Computed values

| Compound | System | Method | Remark | Result |
|---|---|---|---|---|
| anatase TiO2 with 2 Sc for Ti and 2 Sb for Ti in 8 formula units | lowest arrangement found, stress-free, space group P2221, the ideal anatase cell's axes a ≤ b | DFT-LDA | not checked against measurements | lattice constant a 3.815 Å; lattice constant b 3.815 Å; lattice constant c 9.912 Å; volume per formula unit 36.06 Å³; largest deviation of a cell angle from 90° 0.1 degrees |
| W(110)/P21/c-Hf₀.₅Zr₀.₅O₂(001)/W(110) heterostructure in short circuit | 8 cation planes thick, ordered alloy, clamped to the polar phase's lattice, twofold axis a along the polar phase's long axis, bcc W strained to fit the film, abrupt single-domain model | RPBE on r²SCAN+rVV10 geometries | not checked against measurements | energy relative to the same capacitor with a polar film -54 meV per formula unit; part of the energy relative to the polar capacitor that comes from the two interfaces and the field 0.20 J/m² |
| reaction Rh(hfac)(CO)2(g) + 2 NH3(g) → Rh(s) + CF3CHO(g) + 2 HCN(g) + 3 CO(g) + 1/2 H2(g) + 3 HF(g) | hfac: hexafluoroacetylacetonate | optB88-vdW//rev-vdW-DF2 | this method missed its lab check, putting depositions too far uphill | electronic reaction energy 5.19 eV; reaction free energy with each gas at 1 bar (200 °C) -0.28 eV; reaction free energy with each gas at 1 bar (300 °C) -1.29 eV; reaction free energy with each gas at 1 bar (400 °C) -2.30 eV |
| one added water molecule (whole or as two hydroxyls) in amorphous In-Ga-Zn oxide (In:Ga:Zn = 3:2:1) | at a site beside a void where it rests at charge 0 as two hydroxyls, with O bonded to In at 2.19 Å, In at 2.27 Å, In at 2.38 Å, and O bonded to Ga at 1.96 Å, Ga at 2.02 Å, Fermi level at the conduction band minimum, against water vapour | HSE | a learned potential made the glass; not checked against measurements, and a related check on crystals missed; without dispersion; one site in one model | formation energy (charge 0) -0.24 eV |
| amorphous Al2O3 with 7.2 OH per nm² | reaction O-H* + MoOCl4 → O-MoOCl3* + HCl at a full inhibitor layer of acetylacetone (enol) (bound by Hacac + OH* → C5H7O2* + H2O; 3.6 per nm²), less one molecule per cell,, 1.11 nm² cell | r²SCAN+rVV10 | not checked against measurements; from a constrained structure, not a true saddle; one patch of a glass that a learned potential made; the slab has a lower form | transition-state energy (relative to the separated reactants) -0.62 eV; activation barrier (from the adsorbed state) 0.14 eV; shift of the transition-state energy by the inhibitor (inhibited less uninhibited surface, each at its best site) 0.65 eV |
| O vacancy with added 2 F near the interface of SiO2 on Si(001) (model 2) | in the amorphous SiO₂, 0.2 Å away from interface 1 | HSE | one site in one model; shallow levels aren't counted | stable charge across the gap of Si 0.00 e |
| β-Si₃N₄(0001) surface with 6.0 NH₂/nm² and 6.0 NH/nm² | reaction Hf-N-H* + TaCl5 → Hf-N-TaCl4* + HCl (next cycle's ligand exchange; following N-H* + HfCl4 → N-HfCl3* + HCl and then N-HfCl3* + NH3 → N-HfCl2(NH2)* + HCl and then N-HfCl2(NH2)* + NH3 → N-HfCl(NH2)2* + HCl and then N-HfCl(NH2)2* + NH3 → N-Hf(NH2)3* + HCl; the grafted Hf is bonded to one N and two NH2 of the surface), cell cross-section 1.50 nm² parallel to the surface | r²SCAN+rVV10 | - | zero-point correction to the transition-state energy (relative to the separated reactants) -0.07 eV; zero-point correction to the reaction energy (from the separated reactants to the separated products) -0.16 eV |
| one N atom replacing one O atom in amorphous In-Ga oxide (In:Ga atomic ratio 2:1) | O site with Ga–O bonds of 1.85 and 2.23 Å and In–O bonds of 2.17 and 2.18 Å before substitution | HISS | a learned potential made the glass; not checked against measurements, and a related check on crystals missed; one site in one model | reaction energy of filling the O vacancy (negative if favourable) (from ½N2, charge 0 when empty and -1 when filled, Fermi level at the conduction band minimum) -0.39 eV; reaction energy of filling the O vacancy (negative if favourable) (from ½N2, charge +2 when empty and -1 when filled, Fermi level at the conduction band minimum) -0.48 eV |
| Br_Ru defect 2.1 Å below the Ru(0001) surface | - | BEEF-vdW on rescaled rev-vdW-DF2 geometries | the same calculation in rev-vdW-DF2 missed its lab check on pure metals | substitution energy (Br taken from gaseous HBr minus ½ H2, Ru returned to solid Ru) 4.50 eV; segregation energy (from the like site 4.2 Å deep, negative if this site is favored) 0.18 eV |
| bare Si(100)-p(2×2) surface with asymmetric dimers | recoil ejection of Si from the surface, kick along the outward normal to the Si atom, which has 3 Si-Si bonds to the surface and is outermost, 1.18 nm² cell at 0 K | r²SCAN molecular dynamics | this method missed its lab check on differences between elements' cohesive energies | threshold recoil energy 8.03 eV; ratio of the threshold recoil energy to the frozen-atom removal energy 1.27 |
| gas-phase oxidative addition Ru(C2H5)Cp(CO) + CH4 → RuH(C2H5)(CH3)Cp(CO) | - | ωB97X-D3(BJ) | - | transition-state entropy at 298 K and 1 bar (relative to the separated reactants, singlet path, step 2 of 2) -142.8 J/(mol K); zero-point contribution to the transition-state enthalpy (relative to the separated reactants, singlet path, step 2 of 2) 3.9 kJ/mol |
| α-cristobalite SiO2(101) with 4.9 single silanols per nm² | band of the bend of OH bonded to Hf and Si (one mode per cell) at the reacting site after the step O-HfCl3* + H2O → O-HfCl2(OH)* + HCl (earlier: HfCl4 binds at O-H and loses Cl as HCl), 1.6 nm² cell | rev-vdW-DF2 | such values missed their lab check in r2SCAN+rVV10; the product may have lower forms | harmonic wavenumber 1020 cm-1 |
| amorphous InGaZnO₄ | O atom (bonded to 2 Ga and 1 Zn at 1.82 to 1.98 Å), defect-free, melt-quenched sample 2 | r²SCAN with semicore states | such values missed their lab check; a learned potential made the glass | quadrupole coupling C_Q of ¹⁷O 4.71 MHz |
| one F atom replacing one O atom in amorphous In-Ga-Zn oxide (In:Ga:Zn atomic ratio 5:1:6) | site-averaged, E_F at the CBM, relative to ½F₂ and ½O₂ | DD-PBE0 | a learned potential made the glass; not checked against measurements; some sites trap no further electrons | formation energy (charge +1) -0.98 eV |
| W(110)/a-SiO₂/W(110) stack with 1.8 additional O atoms per nm² | - | r²SCAN | one small model of the interface | number of Bader electrons gained by the electrode per interface area -5.03 per nm² |
| gas-phase reaction SnMe3(GeH3) → SnMe3 + GeH3 | - | PBE0-D3(BJ) | - | bond dissociation enthalpy at 298 K 267.2 kJ/mol; reaction entropy at 298 K and 1 bar 161 J/(mol K) |